DFT results

Rb₄AlIn₂GaAs₄O₂ [P1, #1] | SOGGA (remark: doubtful: it includes the strain energy of another functional's geometry) | energy of mixing from Rb2InGaAs2O and Rb2AlInAs2O in the Cm structure: 0.659 meV/atom